Ga4TeSeS2 in R3m, neutral S-on-Se antisite, 32-atom cell by LDA -> theoretical widest band gap in the vicinity of the Fermi level 0.260 eV, theoretical gap between the highest occupied and lowest unoccupied levels 0.260 eV
Ge2Mg6Si(100) surface in Immm, 4.5 Å film by PBE -> theoretical minimum vertical band gap 0.363 eV
ordered Sb2S1.5Te1.5 in P1 by PBEsol -> theoretical gap between the highest occupied and lowest unoccupied levels 0.075 eV
thallium bismuth telluride (TlBiTe2) in R-3m, (11-20) surface, 9.0 Å film by PBEsol -> γ_surf 0.3 J m⁻²
AlGa2InP4 in Amm2 by PBEsol -> ε∞ (isotropic average) 10.21, n∞ (orientational average) 3.195
Al2O5Si in Pnnm, Zn replacing Al (5-fold site), 1 in 8 by PBE -> substitution energy 6.1 eV
CaMoS2Cl in I-4m2 by PET-OMat-S (machine-learned potential) (remark: without LO-TO splitting) -> maximum zone-center phonon frequency (no LO-TO splitting) 392 cm^-1
Mo2W in P-3m1 by LDA (VWN) -> DOS near EF (about ±0.4 eV) 0.620 states/eV per atom
Zn3SSe2 in P63mc, I substituting for Se (site 1 of 2), 8.33% I by PBE -> lattice parameter a 4.021 Å, c lattice constant 19.87 Å, ⟨dNN⟩ (dopant site, 4-fold coordination) 2.850 Å, relative variation of the volume per atom 3.289 %
VMoGe4 in P21/m by PET-OMat-S (machine-learned potential) -> GH 90.03 GPa, aggregate Young's modulus Y (VRH) 222.1 GPa, VRH Poisson's ratio 0.234, longitudinal wave speed cL in a polycrystal 5.815 km s⁻¹, polycrystalline shear wave velocity 3.428 km s⁻¹, Debye temperature from elastic constants 450.7 K
15R-silicon carbide, N replacing C (site 4 of 5), 5% N by PBEsol -> theoretical widest band gap in the vicinity of the Fermi level 1.316 eV, theoretical gap between the highest occupied and lowest unoccupied levels 0.000 eV [measured: undoped SiC (15R, R3m): band gap = 3.05 eV (indirect, exciton gap)]
ordered SrSe0.5S0.5 in P4/mmm by PBE -> mass density 4.017 g cm⁻³, mean nearest-neighbor separation 3.093 Å, avg. distance from S to its 6 NNs 3.093 Å, avg. distance from Se to its 6 NNs 3.093 Å
Hf2N5Ti2Zr in C2/m, Mo replacing Ti, 1 in 6 by r²SCAN -> DOS near EF (about ±0.4 eV) 0.353 states/eV per atom
Ir3V(111) surface in Pm-3m, 11.0 Å film by r²SCAN -> E_vac − EF 5.4 eV
GeSeS in I212121 by PET-OMat-S (machine-learned potential) -> ΔHf -0.3 eV per atom
Li2TiSiO5 in P4/nmm, Bi substituting for Ti, 1 in 4 by MACE-MPA-0 (machine-learned potential) -> substitution energy 7.1 eV